Computed values

bilayer heterojunction with a PtSe2 top layer and a polar CuBiP2S6 bottom layer, √3×√3 on 1×1 cells, rotated by 30°, the polar layer strained to fit, the polar layer's dipole away from PtSe2, which lies on its side without the Cu
functional: optB86b-vdW
remark: not checked against measurements
PtSe2 VBM with respect to the vacuum level below the polar layer: -5.491 eV
conduction band offset of PtSe2 relative to the polar layer: 0.022 eV
conduction band edge E_c of PtSe2 with respect to the vacuum level beneath the polar layer: -4.203 eV